DFT results

Q: What does B3PW91 give for BiCdSbSr<sub>2</sub> (Cmc2<sub>1</sub>)?
A: The theoretical bandgap is 1.0 eV.